Compound  Symmetry  Functional  Remark  Result
SrAl2Ge2  P-3m1  DFT-r2SCAN  -  formation energy -0.49 eV/atom
cubic HfZr$_3$O  #221  DFT-PBEsol  -  density 8.62 g/cm³; energy above competing phases 14 meV/atom; states at Fermi level 0.70 per eV per atom
tetragonal AuPb$_3$  #121  Ziman's formula (on r2SCAN's electron-phonon coupling, with PBEsol's spin-orbit correction)  -  rise of the phonon-limited resistivity with temperature at 300 K in r2SCAN, with any correction for spin-orbit coupling 0.336 % per K
monoclinic Sr$_2$Ti$_6$O$_{13}$  #12  r2SCAN+U  -  formation energy -3.33 eV/atom
orthorhombic RbAs  #19  r2SCAN+rVV10  -  shear modulus 8 GPa; Young's modulus 22 GPa
tetragonal Ca$_3$Ga$_2$Sn$_2$GeO$_{12}$(211) surface  #142  DFT-r2SCAN  may be polar  surface energy 1.74 J/m2
monoclinic ZrCu$_3$Si$_2$  #12  r2SCAN+rVV10  -  formation energy -0.41 eV/atom
tetragonal ThBiSb  #129  vdW-DF-cx  -  formation energy -0.71 eV/atom
cubic Cd$_3$BeTe$_4$  #215  DFT-r2SCAN  -  lattice thermal conductivity along a at 300 K by the Boltzmann equation in r2SCAN 4.71 W/(m K); lattice thermal conductivity along b at 300 K by the Boltzmann equation in r2SCAN 4.71 W/(m K); lattice thermal conductivity along c at 300 K by the Boltzmann equation in r2SCAN 4.71 W/(m K); free path beyond which half of the heat is carried at 300 K by the Boltzmann equation in r2SCAN 77.9 nm; mean lattice thermal conductivity with one isotope of each element at 300 K by the Boltzmann equation in r2SCAN 4.82 W/(m K); share of the heat-carrying phonons' scattering that is by four-phonon collisions at 300 K by the Boltzmann equation in r2SCAN 20.7 %
beta-Mn-type Mo$_3$Co$_2$N  -  DFT-r2SCAN  -  width of the hyperbolic range of photon energy 0.00 eV; chroma C* 2; lightness L* 83.3; redness a* 0.00; yellowness b* 2; least plasma energy over polarisations 1.71 eV
orthorhombic Ca$_3$Cu$_4$Sn$_4$  #71  DFT-r2SCAN  -  root-mean-square Fermi velocity 5.00 10⁵ m/s; plasma frequency along a 4.17 eV; plasma frequency along b 3.49 eV; plasma frequency along c 3.70 eV
orthorhombic BiMnO$_3$  #62  r2SCAN+rVV10  -  mean ε2 of the transitions between bands from 800 to 2500 nm 4.8; mean absorption of a small sphere in water from 700 to 1350 nm 12.9 μm² per μm³; mean absorption of a small sphere in water from 400 to 700 nm 4.8 μm² per μm³
monoclinic Sr$_3$Si$_2$As$_4$  #15  DFT-r2SCAN  -  lattice thermal conductivity in its best direction at 300 K by the Boltzmann equation in r2SCAN 3.82 W/(m K); share of the lattice thermal conductivity in r2SCAN at 300 K that is left in grains of 50 nm 58.8 %
CuZnW2O8  P-1  DFT-r2SCAN  -  volume 11.0 Å³/atom
tetragonal Cu$_2$BeGeTe$_4$(112) surface  #82  DFT-r2SCAN  may be polar  surface energy 0.42 J/m2
rhombohedral CdAlSbS(01$\bar{1}$5) surface  #160  r2SCAN+rVV10  may be polar  surface energy 0.79 J/m2
monoclinic Ag$_2$HgSnTeSe$_3$  #8  optB86b-vdW  -  net magnetic moment 0.00 μB/atom
orthorhombic Rb$_3$AgSi$_4$  #59  DFT-r2SCAN  -  calculated least direct gap 1.62 eV
orthorhombic ScCo$_2$Sn$_2$(011) surface  #59  DFT-r2SCAN  -  work function 3.51 eV
trigonal Y$_2$ZrN$_3$  #164  DFT-PBEsol  -  density 6.48 g/cm³; energy above competing phases 6 meV/atom; states at Fermi level 0.18 per eV per atom
hexagonal SrAg$_5$  #191  DFT-r2SCAN  -  bulk modulus 70 GPa
orthorhombic Ca$_2$BiO$_2$(AsO$_4$)  #36  DFT-r2SCAN  -  shear modulus 32 GPa; Young's modulus 84 GPa
orthorhombic Th$_2$Cu$_5$Al$_5$  #47  the Boltzmann equation for a metal (on r2SCAN's electron-phonon coupling, with PBEsol's spin-orbit correction)  -  mean free path of electrons at 300 K in r2SCAN, with any correction for spin-orbit coupling 10.8 nm; phonon-limited resistivity at 300 K 22.27 μΩ cm; resistivity at 300 K of a square wire 8 nm wide in r2SCAN, with any correction for spin-orbit coupling 42.7 μΩ cm; Drude lifetime of the electrons at 300 K in r2SCAN, with any correction for spin-orbit coupling 16.8 fs; ratio of the highest to the lowest resistivity by direction in r2SCAN, with any correction for spin-orbit coupling 1.17; phonon-limited resistivity at 300 K along the best direction in r2SCAN, with any correction for spin-orbit coupling 21.17 μΩ cm
Ba3IrO6  C2/m  an independent-particle absorption spectrum (r2SCAN, shifted to HSE06's gap)  by direct transitions alone, 0.38 eV above the indirect gap  photon energy at which absorption reaches 1 per μm 2.33 eV